Simulation summary

RPBE predicts that SrScCu10 [No. 191] (uniaxial strain ε = +3% along [0001]) has a density of electronic states g(E) within roughly 0.4 eV on either side of the Fermi level of 0.494 states/eV per atom, an E(ε) − E(0) of 5.691 meV per atom and a uniaxial stress (+ tensile, − compressive) of 3.739 GPa.